formula  system  theory  remark  activation barrier (from the adsorbed state) [eV]  transition-state energy (relative to the separated reactants) [eV]  reverse barrier (from the adsorbed products) [eV]
β-Si3N4(0001) with 6.0 NH2 and 6.0 NH per nm²  reaction N-BCl2* + NH3 + NH3 → N-BCl(NH2)* + NH3·HCl (co-reactant's ligand exchange; following N-H* + BCl3 → N-BCl2* + HCl; the grafted B is bonded to one NH of the surface), 1.50 nm² cell  r²SCAN+rVV10  this method missed its lab check on barriers  0.43  -0.96  0.59